First-principles data

With r2SCAN, we obtain for TaNbMoP3 (Amm2) a lattice parameter a of 3.267 Å, a b of 3.290 Å and a c of 17.18 Å. Calculations on ordered Hf$_{0.5}$Zr$_{0.5}$Ga (C2) with r2SCAN yield a lattice parameter a of 5.446 Å, a b of 5.446 Å and a c of 10.51 Å. With HSE06, we obtain for Cs substituting for K in KNaRu2O6 (C2/c) (1 in 4) (remark: not the ground state) a lattice parameter a of 8.202 Å, a b of 14.03 Å, a c of 7.022 Å, a mean dopant–neighbour distance over the 6 closest atoms of 2.931 Å and a ΔV$_{atom}$/V$_{atom}$ of 4.208 %. With r2SCAN, we obtain for Ge incorporated on the P sublattice in In$_3$PSb$_2$ (P$\bar{3}$m1) (site fraction 1/4) a lattice parameter a of 4.108 Å, a c of 10.62 Å, a mean dopant–neighbour distance over the 6 closest atoms of 2.837 Å and a ΔV$_{atom}$/V$_{atom}$ of 0.906 %.